First-principles data

Within DD-PBE0 on HSE06 geometries, an interstitial Ni atom in m-hafnium dioxide (charge +1, spin 1/2, about Ci symmetry, nucleus: Hf with 7 O at 2.03 to 2.28 Å, 4.72 Å from the atom with the most spin, mean of 2 alike) (remark: hardly checked against measurements for such a metal; the isotropic part lacks core polarization) is found to have an A_iso(¹⁷⁷Hf) of -1.14 MHz and a dipolar ¹⁷⁷Hf hyperfine coupling constant T (A∥ = a_iso + 2T) of -0.01 MHz.